{"compound": "Ca1 H1 Sb1 Zn1", "space_group": "P3m1", "method": "DFT-HSE06", "theoretical smallest direct gap [eV]": 2.52, "theoretical energy gap including spin-orbit interaction [eV]": 1.32, "theoretical lowest direct bandgap including spin-orbit interaction [eV]": 2.27}
{"compound": "AlCr2Te4", "space_group": "Fd-3m", "method": "r²SCAN+rVV10", "saturation magnetic polarisation J_s [T]": 0.43, "spin polarization at E_F [%]": 90}
{"compound": "ZrTi2Pd4As4", "space_group": "Pm", "method": "DFT-r2SCAN", "electronic density of states at the Fermi level N(E_F) [per eV per atom]": 0.16}
{"compound": "Ni6 Sr1 Zn6", "space_group": "Immm", "method": "DFT-r2SCAN", "absorptive part of the interband relative permittivity at 0.5 eV": 84, "absorptive part of the interband relative permittivity at 0.75 eV": 55, "absorptive part of the interband relative permittivity at 1 eV": 42, "absorptive part of the interband relative permittivity at 1.25 eV": 35, "absorptive part of the interband relative permittivity at 1.5 eV": 29, "absorptive part of the interband relative permittivity at 2 eV": 16}